First-principles data

Compound & Symmetry & Functional & Remark & Mixing energy relative to Ti$_3$MoGa$_2$ and Hf$_3$MoGa$_2$ in the Cmmm structure [meV/atom] \\
\hline
ordered Hf$_{0.5}$Ti$_{2.5}$MoGa$_2$ & C2/m & vdW-DF2 & doubtful: it includes the strain energy of another functional's geometry & 24.91 \\